1. C1 Hf1 N3 Ti3 (R3m), (11-20) surface plane, 4.6 Å thick: DFT-PBE mean distance to the nearest neighbour 2.069 Å, distance between the film's outermost nuclei 3.279 Å, shortest distance between two atoms 1.991 Å
2. skippenite (Bi₂Se₂Te), sheet, 2 layers thick: PBE+D3(BJ) mean distance to the nearest neighbour 2.943 Å, height between the outermost atoms 16.98 Å, mean spacing of the layers 9.692 Å
3. S5 Ta1 V1 (Pmm2), sheet, 2 layers thick: PBE+D3(BJ) mean distance to the nearest neighbour 2.236 Å, height between the outermost atoms 14.64 Å, mean spacing of the layers 8.423 Å
4. As1 In3 P1 Sb1 (P3m1), (11-20) surface plane, 4.4 Å thick: DFT-PBE mean distance to the nearest neighbour 2.616 Å, distance between the film's outermost nuclei 3.228 Å, shortest distance between two atoms 2.519 Å
5. ordered Ge₀.₅Si₀.₅O₂ (P2₁/c), (001) surface plane, 9.3 Å thick: DFT-PBEsol mean distance to the nearest neighbour 1.732 Å, distance between the film's outermost nuclei 8.796 Å, shortest distance between two atoms 1.639 Å
6. ordered In₀.₂₅Al₀.₇₅As (I4/mmm), (100) surface plane, 5.4 Å thick: DFT-PBEsol mean distance to the nearest neighbour 2.579 Å, distance between the film's outermost nuclei 3.860 Å, shortest distance between two atoms 2.527 Å
7. As1 W1 (P6₃mc), (10-10) surface plane, 5.2 Å thick: DFT-PBE mean distance to the nearest neighbour 2.534 Å, distance between the film's outermost nuclei 3.961 Å, shortest distance between two atoms 2.482 Å
8. Cd1 Hg1 S1 Se1 (R3m), (11-20) surface plane, 6.4 Å thick: DFT-PBEsol mean distance to the nearest neighbour 2.520 Å, distance between the film's outermost nuclei 4.746 Å, shortest distance between two atoms 2.460 Å
9. InAuNiSn (P3m1), (11-20) surface, 8.3 Å film: DFT-PBEsol mean distance to the nearest neighbour 2.559 Å, distance between the film's outermost nuclei 6.259 Å, shortest distance between two atoms 2.503 Å
10. pyrite-type PtBi2 (Pa-3), (001) surface, 10.1 Å film: DFT-PBEsol mean distance to the nearest neighbour 2.721 Å, distance between the film's outermost nuclei 8.200 Å, shortest distance between two atoms 2.712 Å
11. B2NP (R3m), (11-20) surface, 7.2 Å film: DFT-r2SCAN mean distance to the nearest neighbour 1.632 Å, distance between the film's outermost nuclei 6.609 Å, shortest distance between two atoms 1.475 Å
12. hcp titanium, (0001) surface plane, 6.8 Å thick: DFT (LDA) mean distance to the nearest neighbour 2.731 Å, distance between the film's outermost nuclei 4.349 Å, shortest distance between two atoms 2.731 Å
13. Mo1 N2 Ru1 (P6₃/mmc), (11-20) surface plane, 5.7 Å thick: DFT-PBEsol mean distance to the nearest neighbour 2.020 Å, distance between the film's outermost nuclei 4.243 Å, shortest distance between two atoms 1.991 Å
14. V (Im-3m), (110) surface, 6.3 Å film: DFT-PBEsol mean distance to the nearest neighbour 2.496 Å, distance between the film's outermost nuclei 4.021 Å, shortest distance between two atoms 2.496 Å
15. hcp Fe (P63/mmc), (0001) surface, 7.7 Å film: DFT-PBEsol (remark: doubtful) mean distance to the nearest neighbour 2.327 Å, distance between the film's outermost nuclei 5.650 Å, shortest distance between two atoms 2.327 Å
16. VMoCo2Si2 (Pmn21), (100) surface, 3.5 Å film: DFT-PBEsol mean distance to the nearest neighbour 2.324 Å, distance between the film's outermost nuclei 2.507 Å, shortest distance between two atoms 2.310 Å